First-principles data

Mg₂Zn₂S₃Se (P3m1, trigonal), (101̄0) plane strained biaxially by +2.4% by DFT (r2SCAN) → electron band mass 0.22 m0